Simulation summary

I4/mmm TiAl$_{3}$(112)/P4$_{1}$2$_{1}$2 SiO$_{2}$(101); r²SCAN+rVV10 (remark: this method failed a lab check: work of separation); work per unit area to separate the interface into two free surfaces 1.78 J m-2
Pm-3m FeCo(110)/P-62m TaN(10-10); r²SCAN+rVV10; work per unit area to separate the interface into two free surfaces 3.72 J m-2; minimum distance across the interface d$_{min}$ 2.06 angstrom; interfacial contact potential 0.37 eV
P-421c Pd4Se(001) on P63/mmc AuSn(0001); r²SCAN+rVV10; work per unit area to separate the interface into two free surfaces 2.64 J m-2
R3m InSe(0001)/Fd-3m Si(111); r²SCAN+rVV10; work per unit area to separate the interface into two free surfaces 0.91 J m-2; interface dipole Δ 1.29 eV
Pb(111)/berlinite-type AlPO$_{4}$(10−12) interface; r²SCAN+rVV10 (remark: this method failed a lab check: a work of adhesion's change between two substrates); reversible work per unit area to separate the interface into two free surfaces 0.24 J m-2; interfacial work of adhesion (bounded above by 2γ of the metal) 0.24 J m-2; wetting angle θ 118 degrees
R-3c IrF$_{3}$(0001)/F-43m BAs(110); r²SCAN+rVV10; work per unit area to separate the interface into two free surfaces 1.55 J m-2
P-62m Pd$_{2}$Si(10-10)/Im-3m Nb(110); r²SCAN+rVV10; work per unit area to separate the interface into two free surfaces 3.81 J m-2; minimum distance across the interface d$_{min}$ 2.56 angstrom; interfacial contact potential 0.12 eV
Ni(001)/lithium niobate-type LiTaO$_{3}$(11−20) interface; r²SCAN+rVV10 (remark: this method failed a lab check: a work of adhesion's change between two substrates); reversible work per unit area to separate the interface into two free surfaces 1.65 J m-2; interfacial work of adhesion (bounded above by 2γ of the metal) 1.65 J m-2; wetting angle θ 116 degrees
Cm B$_{4}$C(010)/Ibam SiSe$_{2}$(100); r²SCAN+rVV10; work per unit area to separate the interface into two free surfaces 0.69 J m-2; interface dipole Δ 0.59 eV
I-42m Cu$_{2}$CdSiTe$_{4}$(001)/Fdd2 Sr$_{3}$P$_{4}$(100); r²SCAN+rVV10; work per unit area to separate the interface into two free surfaces 0.43 J m-2; interface dipole Δ 0.70 eV
P4$_{1}$2$_{1}$2 SiO$_{2}$(001)/C2/c LaNbO$_{4}$(110); r²SCAN+rVV10; work per unit area to separate the interface into two free surfaces 0.88 J m-2; interface dipole Δ 2.30 eV
Pm-3m YAg(110)/I4$_{1}$md NbAs(001); r²SCAN+rVV10 (remark: the work of separation and contact potential missed their lab checks); work per unit area to separate the interface into two free surfaces 2.16 J m-2; interfacial contact potential -1.00 eV
Fddd BaAu$_{2}$P$_{4}$(001)/Fm-3m SnTe(110); r²SCAN+rVV10; work per unit area to separate the interface into two free surfaces 0.66 J m-2; minimum distance across the interface d$_{min}$ 2.97 angstrom; interface dipole Δ -2.29 eV
P-43m Cu3VS4(110) on Fd-3m Ca2Nb2O7(110); r²SCAN+rVV10; work per unit area to separate the interface into two free surfaces 0.44 J m-2
P-6c2 BaTiSi$_{3}$O$_{9}$(0001)/Pbam Pb$_{3}$O$_{4}$(110); r²SCAN+rVV10; work per unit area to separate the interface into two free surfaces 1.60 J m-2
Fd-3m MgRh2O4(100) on I-4 Cu2ZnGeTe4(001); r²SCAN+rVV10; work per unit area to separate the interface into two free surfaces 1.37 J m-2
R-3m NaInSe$_{2}$(10-14)/P-43m Cu$_{3}$TaSe$_{4}$(100); r²SCAN+rVV10; work per unit area to separate the interface into two free surfaces 0.54 J m-2; interface dipole Δ -0.74 eV
P2$_{1}$/c La$_{2}$SiO$_{5}$(100)/P3$_{2}$21 SiO$_{2}$(01-11); r²SCAN+rVV10; work per unit area to separate the interface into two free surfaces 1.07 J m-2; interface dipole Δ -0.95 eV
Pt(001)/SiO$_{2}$(111) (α-cristobalite type) interface; r²SCAN+rVV10 (remark: this method failed a lab check: a work of adhesion's change between two substrates); reversible work per unit area to separate the interface into two free surfaces 0.30 J m-2; interfacial work of adhesion (bounded above by 2γ of the metal) 0.30 J m-2; wetting angle θ 152 degrees
P63mc ZnS(0001)A [4H polytype] on Fm-3m Mg2Ge(111); r²SCAN+rVV10; work per unit area to separate the interface into two free surfaces 1.04 J m-2; minimum distance across the interface d$_{min}$ 2.58 angstrom; interface dipole Δ 1.12 eV
P-6m2 InSe(0001) on Fd-3m C(110); r²SCAN+rVV10; work per unit area to separate the interface into two free surfaces 0.34 J m-2; interface dipole Δ 0.03 eV
Ia-3 La$_{2}$O$_{3}$(110)/P-43m Cu$_{3}$TaS$_{4}$(110); r²SCAN+rVV10; work per unit area to separate the interface into two free surfaces 0.89 J m-2; interface dipole Δ -2.91 eV
Im-3m Mo(100)/Ia-3 In$_{2}$O$_{3}$(100); r²SCAN+rVV10 (remark: this method failed a lab check: work of separation); work per unit area to separate the interface into two free surfaces 2.86 J m-2
I-42d SiO$_{2}$(101)/Fm-3m CaF$_{2}$(111); r²SCAN+rVV10; work per unit area to separate the interface into two free surfaces 0.60 J m-2; interface dipole Δ 0.59 eV